formula	case	functional	remark	Al 2p3/2 BE (vs. E_vac of the adsorbate-free surface, one-point calibration to experiment) [eV]
amorphous Al2O3 with 7.2 F per nm²	surface Al atom (bonded to 3 O and F; 1.7 Å below the adsorbate-free surface's top heavy atom) beside reacted InMe3 (split into C2H6In (on F) and CH3 (on Al)), coverage 0.90 per nm²	PBEsol ΔSCF on r2SCAN+rVV10 geometries	its lab check passed, but had no case like this; one small patch, and a learned potential made the glass; the surface is metastable, as it has a lower form; its calibration, in a metal, may not carry over; other products may be lower	80.32